DFT results

DFT-r2SCAN predicts that CaRuF5 (space group C2/c) has a density of states effective mass for electrons of 34 mₑ, an effective DOS N$_c$ (T = 300 K) of 5.1e+21 per cm³, a gap to the next-higher conduction band in the same spin channel of 0.00 eV, a m$_h$* of 6.5 mₑ, a valence-band density-of-states effective mass of 13 mₑ and an effective density of states for holes at room temperature of 1.2e+21 per cm³.
DFT-r2SCAN gives Mg$_2$Pt$_3$O$_8$ (space group C2/m, #12) a density of states effective mass for electrons of 4.1 mₑ, an effective DOS N$_c$ (T = 300 K) of 2.1e+20 per cm³, an energy separation between the two lowest conduction bands of 0.28 eV, a m$_h$* of 2.0 mₑ, a valence-band density-of-states effective mass of 2.5 mₑ and an effective density of states for holes at room temperature of 9.7e+19 per cm³.
r²SCAN+rVV10 predicts that (NH$_4$)$_2$C$_8$O$_4$F$_4$ (space group C2/m, #12) has a density of states effective mass for electrons of 4.7 mₑ, an effective DOS N$_c$ (T = 300 K) of 2.5e+20 per cm³, an energy separation between the two lowest conduction bands of 1.64 eV, a m$_h$* of 3.7 mₑ, a valence-band density-of-states effective mass of 3.5 mₑ and an effective density of states for holes at room temperature of 1.7e+20 per cm³.
r²SCAN+rVV10 gives NaLiPbBr4 (space group Imma) a density of states effective mass for electrons of 1.3 mₑ, an effective DOS N$_c$ (T = 300 K) of 3.9e+19 per cm³, an energy separation between the two lowest conduction bands of 0.05 eV, a m$_h$* of 1.2 mₑ, a valence-band density-of-states effective mass of 1.4 mₑ and an effective density of states for holes at room temperature of 4.3e+19 per cm³.
r²SCAN+rVV10 gives Cs$_2$Br$_5$Cl$_{12}$ (space group C2/m, #12) a density of states effective mass for electrons of 7.3 mₑ, an effective DOS N$_c$ (T = 300 K) of 5e+20 per cm³, a gap to the next-higher conduction band in the same spin channel of 2.36 eV, a m$_h$* of 13 mₑ, a valence-band density-of-states effective mass of 12 mₑ and an effective density of states for holes at room temperature of 1.1e+21 per cm³.
r²SCAN+rVV10 gives Tl$_2$HoInI$_6$ (space group R3, #146) a density of states effective mass for electrons of 3.7 mₑ, an effective DOS N$_c$ (T = 300 K) of 1.8e+20 per cm³, an energy separation between the two lowest conduction bands of 0.10 eV, a m$_h$* of 0.88 mₑ, a valence-band density-of-states effective mass of 0.90 mₑ and an effective density of states for holes at room temperature of 2.2e+19 per cm³.
r²SCAN+rVV10 gives CsSrBi (space group P4/nmm, #129) a density of states effective mass for electrons of 0.20 mₑ, an effective DOS N$_c$ (T = 300 K) of 2.2e+18 per cm³, an energy separation between the two lowest conduction bands of 0.61 eV, a m$_h$* of 1.6 mₑ, a valence-band density-of-states effective mass of 3.2 mₑ and an effective density of states for holes at room temperature of 1.5e+20 per cm³.
r²SCAN+rVV10 predicts that C$_{24}$H$_{26}$Br$_2$Si$_2$ (space group P-1, #2) has a density of states effective mass for electrons of 12 mₑ, an effective DOS N$_c$ (T = 300 K) of 1.1e+21 per cm³, an energy separation between the two lowest conduction bands of 1.29 eV, a m$_h$* of 4.6 mₑ, a valence-band density-of-states effective mass of 4.7 mₑ and an effective density of states for holes at room temperature of 2.5e+20 per cm³.
DFT-r2SCAN gives SrPbCdO$_4$ (space group P2/m, #10) a density of states effective mass for electrons of 0.28 mₑ, an effective DOS N$_c$ (T = 300 K) of 3.8e+18 per cm³, an energy separation between the two lowest conduction bands of 1.54 eV, a m$_h$* of 3.9 mₑ, a valence-band density-of-states effective mass of 9.8 mₑ and an effective density of states for holes at room temperature of 7.7e+20 per cm³.
r²SCAN+rVV10 predicts that Pb$_2$PoS (space group R-3m, #166) has a density of states effective mass for electrons of 0.29 mₑ, an effective DOS N$_c$ (T = 300 K) of 3.9e+18 per cm³, an energy separation between the two lowest conduction bands of 1.07 eV, a m$_h$* of 0.16 mₑ, a valence-band density-of-states effective mass of 0.22 mₑ and an effective density of states for holes at room temperature of 2.6e+18 per cm³.
DFT-r2SCAN predicts that Li$_2$ZnPdF$_8$ (space group Cmmm, #65) has a density of states effective mass for electrons of 14 mₑ, an effective DOS N$_c$ (T = 300 K) of 1.3e+21 per cm³, an energy separation between the two lowest conduction bands of 0.04 eV, a m$_h$* of 2.5 mₑ, a valence-band density-of-states effective mass of 5.6 mₑ and an effective density of states for holes at room temperature of 3.3e+20 per cm³.
DFT-r2SCAN gives KInSi$_2$O$_6$ (space group C2/c, #15) a density of states effective mass for electrons of 0.45 mₑ, an effective DOS N$_c$ (T = 300 K) of 7.7e+18 per cm³, an energy separation between the two lowest conduction bands of 2.13 eV, a m$_h$* of 5.5 mₑ, a valence-band density-of-states effective mass of 9.5 mₑ and an effective density of states for holes at room temperature of 7.4e+20 per cm³.
DFT-r2SCAN predicts that CmBO$_3$ (space group Pnma, #62) has a density of states effective mass for electrons of 12 mₑ, an effective DOS N$_c$ (T = 300 K) of 1e+21 per cm³, a gap to the next-higher conduction band in the same spin channel of 0.00 eV, a m$_h$* of 1.3 mₑ, a valence-band density-of-states effective mass of 1.9 mₑ and an effective density of states for holes at room temperature of 6.5e+19 per cm³.
r²SCAN+rVV10 gives C2H8CoMoN2O4 (space group P21/c) a density of states effective mass for electrons of 14 mₑ, an effective DOS N$_c$ (T = 300 K) of 1.3e+21 per cm³, a gap to the next-higher conduction band in the same spin channel of 0.00 eV, a ΔE from CBM to opposite-spin CBM of 0.70 eV, a m$_h$* of 15 mₑ and an effective hole mass in the layer plane of 10 mₑ.
DFT-r2SCAN gives NaRa$_2$PuO$_6$ (space group Fm-3m, #225) a density of states effective mass for electrons of 26 mₑ, an effective DOS N$_c$ (T = 300 K) of 3.3e+21 per cm³, a gap to the next-higher conduction band in the same spin channel of 0.00 eV, a m$_h$* of 7.3 mₑ, a valence-band density-of-states effective mass of 13 mₑ and an effective density of states for holes at room temperature of 1.1e+21 per cm³.
r²SCAN+rVV10 predicts that CsLi$_3$Sr$_4$Cl$_{12}$ (space group Im-3, #204) has a density of states effective mass for electrons of 0.43 mₑ, an effective DOS N$_c$ (T = 300 K) of 7e+18 per cm³, an energy separation between the two lowest conduction bands of 0.86 eV, a m$_h$* of 5.6 mₑ, a valence-band density-of-states effective mass of 9.3 mₑ and an effective density of states for holes at room temperature of 7.1e+20 per cm³.
r²SCAN+rVV10 gives C$_7$H$_6$N$_4$S (space group P-1, #2) a density of states effective mass for electrons of 9.1 mₑ, an effective DOS N$_c$ (T = 300 K) of 6.8e+20 per cm³, an energy separation between the two lowest conduction bands of 0.03 eV, a m$_h$* of 5.4 mₑ, a valence-band density-of-states effective mass of 7.7 mₑ and an effective density of states for holes at room temperature of 5.4e+20 per cm³.
r²SCAN+U predicts that Mg$_6$CrO$_8$ (space group Fm-3m, #225) has a density of states effective mass for electrons of 4.5 mₑ, an effective DOS N$_c$ (T = 300 K) of 2.4e+20 per cm³, a gap to the next-higher conduction band in the same spin channel of 2.79 eV, a ΔE from CBM to opposite-spin CBM of 1.49 eV, a m$_h$* of 8.3 mₑ and a valence-band density-of-states effective mass of 9.9 mₑ.
r²SCAN+U gives tetragonal bismuth ferrite a density of states effective mass for electrons of 0.38 mₑ, an effective DOS N$_c$ (T = 300 K) of 5.8e+18 per cm³, a gap to the next-higher conduction band in the same spin channel of 0.73 eV, a m$_h$* of 0.91 mₑ, a valence-band density-of-states effective mass of 2.0 mₑ and an effective density of states for holes at room temperature of 7.3e+19 per cm³.
r²SCAN+rVV10 predicts that TlTcHBr$_6$ (space group P1, #1) has a density of states effective mass for electrons of 7.2 mₑ, an effective DOS N$_c$ (T = 300 K) of 4.9e+20 per cm³, a gap to the next-higher conduction band in the same spin channel of 0.09 eV, a m$_h$* of 6.0 mₑ, a valence-band density-of-states effective mass of 7.4 mₑ and an effective density of states for holes at room temperature of 5e+20 per cm³.
DFT-r2SCAN predicts that WN$_2$ (tungsten dinitride) (space group Fd-3m, #227) has a density of states effective mass for electrons of 0.37 mₑ, an effective DOS N$_c$ (T = 300 K) of 5.6e+18 per cm³, an energy separation between the two lowest conduction bands of 0.00 eV, a m$_h$* of 0.44 mₑ, a valence-band density-of-states effective mass of 4.1 mₑ and an effective density of states for holes at room temperature of 2.1e+20 per cm³.
r²SCAN+rVV10 gives KThSb$_2$Se$_6$ (space group P2$_1$/c, #14) a density of states effective mass for electrons of 1.8 mₑ, an effective DOS N$_c$ (T = 300 K) of 6e+19 per cm³, an energy separation between the two lowest conduction bands of 0.00 eV, a m$_h$* of 0.76 mₑ, a valence-band density-of-states effective mass of 1.2 mₑ and an effective density of states for holes at room temperature of 3.4e+19 per cm³.
r²SCAN+U gives NaCe(CO3)2 (space group Pmc21) a density of states effective mass for electrons of 16 mₑ, an effective DOS N$_c$ (T = 300 K) of 1.6e+21 per cm³, a gap to the next-higher conduction band in the same spin channel of 0.00 eV, a ΔE from CBM to opposite-spin CBM of 0.86 eV, a valence-band density-of-states effective mass of 27 mₑ and an effective density of states for holes at room temperature of 3.4e+21 per cm³.
DFT-r2SCAN predicts that AgRhF$_6$ (space group P-1, #2) has a density of states effective mass for electrons of 3.5 mₑ, an effective DOS N$_c$ (T = 300 K) of 1.7e+20 per cm³, a gap to the next-higher conduction band in the same spin channel of 0.04 eV, a ΔE from CBM to opposite-spin CBM of 2.15 eV, a m$_h$* of 2.5 mₑ and a valence-band density-of-states effective mass of 3.5 mₑ.